Ca₂PF (Pmmn, orthorhombic), ε_biax = +3% in the (001) plane, all other strains zero | r2SCAN+D3(BJ) | E_strain 16.58 meV per atom | avg. in-plane stress (+ = tension) 3.967 GPa
AlGa₂InSb₄ (Amm2, orthorhombic) | LDA | softest optical mode frequency at q = 0 (negative if unstable) 31.32 1/cm
PbIn₂ZnCl₆ (R3, rhombohedral) | HSE06 | electron band mass 0.42 m_0
Ga₃Ag₄Y₂Si (Amm2, orthorhombic) | LDA (remark: doubtful: it includes the strain energy of another functional's geometry) | E_mix (ref. YAg₂Si₂ and YAg₂Ga₂, both I4/mmm) -6.736 meV per atom
Co₂LuLaSi₂ (Imma, orthorhombic), uniaxial [100] strain of +2.4% | PET-OMat-S (machine-learned potential) (remark: doubtful: it relaxed to a cell whose proportions differ from the given one's by over 8%; without LO-TO splitting) | highest-frequency Γ mode without LO–TO splitting 352 1/cm
Sr5MgSe4S2 (C2/m) | r2SCAN+D4 | directionally averaged hole effective mass (harmonic mean) 0.493 m_0
HgPbS₂ (Pmc2₁, orthorhombic) | PBEsol | mean atomic volume 29 Å³ per atom
MgCd4S5 (R3m), -1.2% biaxial strain in the (11-20) plane | HSE06 | computed smallest valence-to-conduction band gap at the same k-point 2.354 eV | E_strain 2.071 meV per atom | avg. in-plane stress (+ = tension) -1.107 GPa